Simulation summary

formula	symmetry	theory	electronic density of states near the Fermi level (within about 0.2 eV) [states/eV per atom]
monoclinic Al$_{3}$CuTi$_{2}$	Cm	DFT (r2SCAN)	0.691